DFT results

a-In-Ga-O (cation ratio In:Ga = 1:2), Ga atom (bonded to 4 O; 3.46 Å from the defect) at an O vacancy (charge +2; the missing O was bonded to 2 In and 1 Ga; nearest metals In at 2.1 Å, Ga at 2.2 Å, In at 2.5 Å, In at 2.9 Å and In at 3.1 Å) / r²SCAN (remark: such values missed their lab check; a learned potential made the glass; includes a lasting rearrangement of the glass) / quadrupole coupling C_Q of ⁷¹Ga 15.1 MHz / field-gradient asymmetry η 0.76
amorphous indium gallium zinc oxide with an atomic ratio of In:Ga:Zn = 2:3:1, Ga atom (bonded to 4 O at 1.82 to 1.86 Å), defect-free, melt-quenched sample 3 / r²SCAN with semicore states (remark: such values missed their lab check; a learned potential made the glass) / quadrupole coupling C_Q of ⁷¹Ga 10.9 MHz
amorphous indium gallium zinc oxide with an atomic ratio of In:Ga:Zn = 3:1:1, Ga atom (bonded to 4 O; to 5 O without the defect; 2.12 Å from the defect) at an O vacancy (charge +2; the missing O was bonded to 2 In and 1 Ga; nearest metals Ga at 2.1 Å, In at 2.2 Å, In at 2.3 Å, In at 3.1 Å and Zn at 3.4 Å) / r²SCAN (remark: such values missed their lab check; a learned potential made the glass) / quadrupole coupling C_Q of ⁷¹Ga 9.2 MHz / field-gradient asymmetry η 0.62
a-In-Ga-O (cation ratio In:Ga = 1:5), Ga atom (bonded to 5 O at 1.87 to 2.20 Å), defect-free, melt-quenched sample 8 / LAK on r²SCAN geometries (remark: such values missed their lab check; a learned potential made the glass) / quadrupole coupling C_Q of ⁷¹Ga -13.9 MHz
a-Ga-Zn-O (cation ratio Ga:Zn = 5:1), Ga atom (bonded to 4 O; 3.93 Å from the defect) at interstitial H (charge -1; as a hydroxyl; nearest metals Ga at 2.4 Å, Ga at 2.5 Å, Ga at 2.5 Å, Ga at 2.7 Å and Ga at 2.9 Å) / LAK on r²SCAN geometries (remark: such values missed their lab check; a learned potential made the glass; metals trap two of the electrons; includes a lasting rearrangement of the glass) / quadrupole coupling C_Q of ⁷¹Ga -10.3 MHz
glassy Ga₂O₃, Ga atom (bonded to 6 O; 3.18 Å from the defect) at an O vacancy holding one H (charge -1; as H on metal; the missing O was bonded to 3 Ga; nearest metals Ga at 1.7 Å, Ga at 1.7 Å, Ga at 2.0 Å, Ga at 3.3 Å and Ga at 3.3 Å) / LAK on r²SCAN geometries (remark: such values missed their lab check; a learned potential made the glass; metals trap two of the electrons) / quadrupole coupling C_Q of ⁷¹Ga 15.8 MHz
a-Ga-Zn-O (cation ratio Ga:Zn = 1:2), Ga atom (bonded to 5 O; to 4 O without the defect; 2.52 Å from the defect) at interstitial H (charge -1; as a hydroxyl; nearest metals Ga at 2.3 Å, Ga at 2.5 Å, Ga at 2.5 Å, Zn at 3.0 Å and Zn at 3.5 Å) / LAK on r²SCAN geometries (remark: such values missed their lab check; a learned potential made the glass; metals trap two of the electrons, and in HSE06 such forms are almost never as stable as charge +1) / quadrupole coupling C_Q of ⁷¹Ga 20.4 MHz
amorphous In-Ga-Zn oxide (In:Ga:Zn = 1:4:1), Ga atom (bonded to 4 O; 3.21 Å from the defect) at interstitial H (charge -1; as H on metal; nearest metals Ga at 1.6 Å, Zn at 2.7 Å, Ga at 3.1 Å, Ga at 3.2 Å and Zn at 3.3 Å) / LAK on r²SCAN geometries (remark: such values missed their lab check; a learned potential made the glass; usually not the lowest form at this charge) / quadrupole coupling C_Q of ⁷¹Ga -8.9 MHz
amorphous In-Ga oxide (In:Ga = 1:1), Ga atom (bonded to 4 O at 1.81 to 1.90 Å), defect-free, quenched sample 5 / LAK on r²SCAN geometries (remark: such values missed their lab check; a learned potential made the glass; the sign means little, as η is near 1) / quadrupole coupling C_Q of ⁷¹Ga -13.4 MHz
amorphous indium gallium zinc oxide with an atomic ratio of In:Ga:Zn = 1:3:2, Ga atom (bonded to 4 O; 3.65 Å from the defect) at an O vacancy (charge 0; the missing O was bonded to 2 In and 2 Zn; nearest metals Zn at 1.4 Å, In at 1.8 Å, Zn at 2.3 Å, In at 3.1 Å and Zn at 3.2 Å) / LAK on r²SCAN geometries (remark: such values missed their lab check; a learned potential made the glass) / quadrupole coupling C_Q of ⁷¹Ga -11.4 MHz
amorphous Ga-Zn oxide (Ga:Zn = 1:1), Ga atom (bonded to 4 O; 3.40 Å from the defect) at an O vacancy with one H 2.4 Å away (charge -1; as H on metal; the missing O was bonded to 1 Ga and 2 Zn; the metals nearest to the vacant site are Ga at 1.4 Å, Zn at 1.6 Å, Zn at 1.7 Å, Ga at 3.3 Å and Ga at 3.4 Å) / r²SCAN (remark: such values missed their lab check; a learned potential made the glass; metals trap two of the electrons) / quadrupole coupling C_Q of ⁷¹Ga 15.0 MHz / field-gradient asymmetry η 0.77
a-Ga-Zn-O (cation ratio Ga:Zn = 2:1), Ga atom (neighbours O at 1.88, 1.89, 1.91 and 2.34 Å; H at 1.58 Å; nearest metal Zn at 2.75 Å; 1.58 Å from the defect) at interstitial H (charge -1; as H on metal; nearest metals Ga at 1.6 Å, Zn at 1.9 Å, Ga at 3.0 Å, Ga at 3.3 Å and Ga at 3.6 Å) / r²SCAN (remark: such values missed their lab check; a learned potential made the glass; usually not the lowest form at this charge; includes a lasting rearrangement of the glass) / quadrupole coupling C_Q of ⁷¹Ga -15.9 MHz / field-gradient asymmetry η 0.71
amorphous In-Ga-Zn oxide (In:Ga:Zn = 1:2:1), Ga atom (bonded to 4 O and 1 H; to 4 O without the defect; 2.20 Å from the defect) at an O vacancy with one H 3.5 Å away (charge -1; as H on metal; the missing O was bonded to 1 In and 2 Ga; the metals nearest to the vacant site are In at 1.5 Å, Ga at 1.7 Å, In at 2.6 Å, Ga at 2.9 Å and Ga at 3.2 Å) / r²SCAN (remark: such values missed their lab check; a learned potential made the glass; metals trap two of the electrons, and in HSE06 such forms are almost never as stable as charge +1) / quadrupole coupling C_Q of ⁷¹Ga 27.4 MHz / field-gradient asymmetry η 0.81
a-In-Ga-O (cation ratio In:Ga = 2:1), Ga atom (bonded to 4 O; to 5 O without the defect; 2.47 Å from the defect) at interstitial H (charge -1; as H on metal; nearest metals In at 1.8 Å, Ga at 2.5 Å, Ga at 2.8 Å, Ga at 2.9 Å and Ga at 3.0 Å) / HSE06 on r²SCAN geometries (remark: such values missed their lab check; a learned potential made the glass; usually not the lowest form at this charge; includes a lasting rearrangement of the glass) / quadrupole coupling C_Q of ⁷¹Ga -17.1 MHz
amorphous indium gallium zinc oxide with an atomic ratio of In:Ga:Zn = 3:2:1, Ga atom (bonded to 4 O; 3.58 Å from the defect) at an O vacancy (charge +2; the missing O was bonded to 2 In, 1 Ga and 1 Zn; nearest metals In at 2.3 Å, In at 2.3 Å, Ga at 2.3 Å, Zn at 2.4 Å and Ga at 3.6 Å) / LAK on r²SCAN geometries (remark: such values missed their lab check; a learned potential made the glass; includes a lasting rearrangement of the glass) / quadrupole coupling C_Q of ⁷¹Ga 25.2 MHz
a-InGaZnO₄ model prepared by cooling at 3 K/ps, Ga atom (bonded to 4 O; 3.31 Å from the defect) at an O vacancy (charge +2; the missing O was bonded to 2 In and 1 Ga; nearest metals In at 2.0 Å, Ga at 2.1 Å, Ga at 2.5 Å, In at 2.7 Å and Ga at 3.3 Å) / r²SCAN (remark: such values missed their lab check; a learned potential made the glass) / quadrupole coupling C_Q of ⁷¹Ga 12.0 MHz / field-gradient asymmetry η 0.77
amorphous indium gallium zinc oxide with an atomic ratio of In:Ga:Zn = 10:1:1, Ga atom (with a share of the trapped electrons; neighbours O at 1.89, 1.94, 1.98 and 2.06 Å; nearest metal In at 2.71 Å; 2.72 Å from the defect) at an O vacancy holding one H (charge -1; as H on metal; the missing O was bonded to 4 In; nearest metals In at 2.0 Å, In at 2.5 Å, In at 2.5 Å, Ga at 2.7 Å and In at 3.2 Å) / r²SCAN (remark: such values missed their lab check; a learned potential made the glass; it may ionize in a larger cell; metals trap two of the electrons, and in HSE06 such forms are almost never as stable as charge +1; includes a lasting rearrangement of the glass) / quadrupole coupling C_Q of ⁷¹Ga 15.3 MHz / field-gradient asymmetry η 0.36